* amorphous InGaZnO4 quenched at 3 K/ps, O atom (bonded to 2 Ga and 2 Zn at 1.87 to 2.13 Å), defect-free quenched configuration #2: HSE06 on r2SCAN geometries (remark: such values missed their lab check; a learned potential made the glass) nuclear quadrupole coupling constant C_Q of ¹⁷O -3.11 MHz